DFT results

We ran MACE-MPA-0 (machine-learned potential) on cubic double perovskite Sr₂CaWO₆ and found that its ΔE (vs. P21/c phase) is 75.54 meV/atom. When zirconium(IV) selenide (Pca2₁, no. 29) is calculated with MACE-MPA-0 (machine-learned potential) (remark: doubtful: it includes the strain energy of another functional's geometry), the ΔE (vs. P21/c phase) is 37.75 meV/atom. When zirconium disulphide (P3̄m1, no. 164) is calculated with DFT-LDA (remark: doubtful: it includes the strain energy of another functional's geometry), the ΔE (vs. P21/c phase) is 8.35 meV/atom. We ran GGA-PBEsol on TiO2 (P42/nmc) and found that its ΔE (vs. P21/c phase) is 90.66 meV/atom. When ferroelectric orthorhombic hafnium(IV) oxide is calculated with WC (remark: doubtful: it includes the strain energy of another functional's geometry), the ΔE (vs. P21/c phase) is 19.01 meV/atom. We ran PBEsol+D3(BJ) on sodium antimonide (NaSb) (P6₃/mmc, no. 194) (wurtzite input cell) (remark: doubtful: it includes the strain energy of another functional's geometry) and found that its ΔE (vs. P21/c phase) is 749.9 meV/atom. When copper dichloride (Fm3̄m, no. 225) is calculated with SevenNet-0 (machine-learned potential) (remark: doubtful: it includes the strain energy of another functional's geometry), the ΔE (vs. P21/c phase) is 299.6 meV/atom. We ran PBE+U on hafnium vanadium oxide (HfVO₄) (Pmn2₁, no. 31) (remark: doubtful: it includes the strain energy of another functional's geometry) and found that its ΔE (vs. P21/c phase) is -12.28 meV/atom.